Crystal  Case  Method  CBM depth below vacuum [eV]
ZnSe (zinc monoselenide)  (101̄0) slab, thickness of about 14 Å, with substitution of the outermost Se by S  HSE06@PBE  3.69